Calculated properties

[DFT (r2SCAN)] amorphous phase of In-Ga-Zn-O with 1:3:2 cation stoichiometry, In atom (with a share of the trapped electrons; neighbours O at 2.08, 2.16, 2.24 and 2.35 Å; nearest metal Ga at 2.70 Å; 2.13 Å from the defect) at an O vacancy with one H 3.8 Å away (charge -1; as H on metal; the missing O was bonded to 3 Ga; the metals nearest to the vacant site are Ga at 1.4 Å, In at 2.1 Å, Zn at 2.4 Å, Ga at 3.3 Å and Ga at 3.4 Å) (remark: such values missed their lab check, which had only other elements; a learned potential made the glass; metals trap two of the electrons, and in HSE06 such forms are almost never as stable as charge +1): indium-115 quadrupolar coupling C_Q = -261 MHz, EFG tensor asymmetry = 0.32
[DFT (r2SCAN)] cubic SrTiO3 (Pm-3m) doped with H on 1.23% of the O sites (6.2×10²⁰ cm⁻³), periodic array of neutral dopants, at the undoped r2SCAN lattice, no spin-orbit coupling (remark: the same calculation in HSE06 missed its lab check): calculated bandgap shift of the undoped host with the same number of added electrons and a uniform compensating background = 0.052 eV, electron optical effective mass (undoped host, same electron concentration, jellium background) = 0.717 m_e, unscreened plasma energy Ep of the undoped host with an equal conduction-electron density on a uniform positive background = 1.09 eV
[G0W0@ωB97X-D3(BJ)//ωB97X-D3(BJ)] gaseous CoClBr, name: bromochlorocobalt (remark: not checked against measurements): EB of occupied level 13 (numbered from the HOMO, degenerate levels grouped) = 24.1 eV, EB of occupied level 14 (numbered from the HOMO, degenerate levels grouped) = 24.9 eV
[RPA@PBEsol//r2SCAN+rVV10] initially bare α-Al2O3(1-102), after adsorbing 6.6 HF per nm², reaction HF(g) → HF(surface, split or whole), 1.22 nm² cell (remark: not checked against measurements): mean energy change of the reaction on going from zero to this coverage = -2.04 eV
[optB88-vdW//rev-vdW-DF2] N2O on CH2CHCH2/Rh(111) at a precoverage of 3.0 CH2CHCH2/nm², 1.01 nm² cell (remark: the same calculation in rev-vdW-DF2 missed its lab check on clean surfaces): Ead (negative = bound) = -0.80 eV, adsorption energy relative to that on the clean surface (positive = destabilized) = -0.23 eV
[RPBE] B diffusion along the coincidence interface of Mo(110) with β-Si3N4(0001), matched at 15:2 surface cells, rotated by 19.5°, Si3N4 strained by 3.6% and 1.5% (remark: the same calculation in r2SCAN missed its lab check; an idealized interface; some host atoms leave their sites in the lowest form): diffusion barrier of interstitial B along [-111] = 2.09 eV, diffusion barrier of interstitial B along [1-12] = 1.80 eV
[hybrid DFT (HSE06)] 4H-SiC [P63mc], C on Si's site next to Mg on Si's site, 4H polytype, charge +1, spin 3/2, on the hexagonal site of Si and the quasi-cubic site of Si, about Cs symmetry, nucleus: Si with 4 C at 1.85 to 1.88 Å, 1.85 Å from the atom with the most spin, mean of 2 alike (remark: the isotropic part lacks core polarization): ²⁹Si isotropic hf coupling (Axx + Ayy + Azz)/3 = 17.3 MHz, anisotropic part b of the silicon-29 hyperfine interaction (where A∥ = a + 2b) = -0.70 MHz
[DFT (r2SCAN)] amorphous phase of In-Ga-Zn-O with 1:3:6 cation stoichiometry, O atom (bonded to 2 Ga and 1 Zn; 3.96 Å from the defect) (the lower in shift of 2 such) at interstitial H (charge -1; as a hydroxyl; nearest metals Ga at 2.5 Å, Zn at 2.5 Å, In at 3.0 Å, In at 3.0 Å and Ga at 3.0 Å) (remark: not checked against measurements; a learned potential made the glass; it may ionize in a larger cell; metals trap two of the electrons, and in HSE06 such forms are almost never as stable as charge +1; without the cell's charged background, about 0.2 eV higher per unit of positive charge; with the core hole its sign may differ): initial-state O 1s core-level binding energy shift relative to the O average in the defect-free film = -0.09 eV, O 1s binding energy shift in the initial-state approximation, relative to the same atom without the defect = -0.47 eV